Simulation summary

Calculations on MoWS2Se2 (space group Cm, monoclinic) (+3.6% strain along the [001] axis, no transverse cell relaxation) with PET-OMAD-S+D3(BJ) (machine-learned potential) yield a strain energy of 15.03 meV per atom and a longitudinal stress in uniaxial tension (+) or compression (−) of 7.438 GPa. Calculations on NbSeS (space group P-6m2) with GGA-PBE (remark: doubtful) yield a DOS within ~0.4 eV of E_F of 0.695 states/eV per atom. Calculations on Y2LuLaO6 (space group Pm, monoclinic) with HSE yield a theoretical direct band gap of 5.525 eV. With r²SCAN0, we obtain for Fe2LaAlO6 (space group R3, rhombohedral) a theoretical VBM–CBM gap of 4.9 eV. Calculations on ordered ZnSe0.75Te0.25 (space group P3m1, trigonal) with GGA-PBEsol yield a compression modulus of 60 GPa. Calculations on HfTaMoSi6 (space group P2) (+1.2% biaxial strain in the (100) plane) with SevenNet-0 (machine-learned potential) yield a strain energy of 3.226 meV per atom and a mean biaxial stress (tension positive) of 2.883 GPa. With HSE06@PBE, we obtain for β-gallium monosulfide (+1.5% (0001) biaxial strain) a theoretical VBM–CBM gap of 2.2 eV. In experiments on unstrained GaS (P63/mmc), the band gap is 2.4 eV (approximate). With GGA-PBE, we obtain for SrRuO3 (space group I4/mcm) a total magnetic moment per atom of 0.4 μ_B/atom. When SrRuO3 (GdFeO3-type orthorhombic perovskite, Pnma) is measured, the saturation moment per atom is 0.32 μB (approximate).